Simulation summary

1. Mg4SeTe3 (space group R3m), (0001) plane strained biaxially by -0.8%: HSE06 calculated bandgap energy 2.8 eV
2. MgLaNi2Bi2 (space group P-3m1): MS0 calculated bandgap energy 0.0 eV
3. Sn2Ge5Si (space group P3m1), +3% uniaxial strain along [0001]: rSCAN calculated bandgap energy 0.0 eV
4. Ba2MgIn3 (space group Cm), (001) plane strained biaxially by +1.5%, remaining dimensions unchanged: HSE06 calculated bandgap energy 0.0 eV
5. Ge2SSe3 (space group Cm): HSE06+D3(BJ) calculated bandgap energy 1.9 eV
6. Ta3W2Ru (space group P4/mmm): HSE06 calculated bandgap energy 0.0 eV
7. Ra2Be4AsP3 (space group Amm2): HSE06 calculated bandgap energy 0.9 eV
8. Zn7S3Te4 (space group Imm2): DD-r2SCANH calculated bandgap energy 1.7 eV
9. In2ScGaN4 (space group R3m), at the lattice parameters of Y2ScGaN4: AM05 calculated bandgap energy 0.7 eV
10. Ir4Pd2InGa5 (space group I4/mmm): HSE06 calculated bandgap energy 0.0 eV
11. RbKMgH4 (space group I4mm): PBEsol+D3(BJ) calculated bandgap energy 3.0 eV
12. InGa5Al2As8 (space group R3m): HSE06 calculated bandgap energy 1.0 eV
13. GeSi2 (space group P2/m): HSE06 calculated bandgap energy 1.0 eV
14. Be3MgTe4 (space group P-43m): PBEsol calculated bandgap energy 2.0 eV
15. Na2Bi2O2SSe (space group P4mm), uniaxial [001] strain of +1.5%, laterally clamped: DD-RSH-CAM calculated bandgap energy 1.9 eV
16. Na2H2I3Br (space group Fmm2): LDA calculated bandgap energy 2.8 eV
17. PtGeS (space group Pca21): GW (G₀W₀@HSE06) calculated bandgap energy 1.7 eV
18. Pd4Ni (space group I4/mmm), -2% uniaxial deformation along [110]: LDA calculated bandgap energy 0.0 eV
19. BiSBr (space group P2_1/m), (100) plane strained biaxially by +1.6%: GW (G₀W₀@PBE) calculated bandgap energy 2.2 eV; vs experimental value: unstrained BiSBr (SbSI type, Pnma): band gap = 1.88 eV
20. Zr3SeS5 (space group R3), (0001) plane strained biaxially by -1%: GLLB-SC calculated bandgap energy 1.8 eV
21. MgAg2SiTe4 (space group I-4): PBEsol calculated bandgap energy 0.8 eV
22. Sn3S5Se (space group P3m1), at the lattice parameters of V3S5Se: PBEsol calculated bandgap energy 0.0 eV
23. Ca3SeC3 (space group Cmmm): DSH calculated bandgap energy 1.5 eV
24. Ga3AlAs2Sb2 (space group R3m): PBEsol calculated bandgap energy 0.0 eV